{"formula": "GePt3Si", "sg": "Cmcm", "xc": "PBEsol", "mean Si–neighbor distance (7 nearest neighbors) [Å]": 2.491}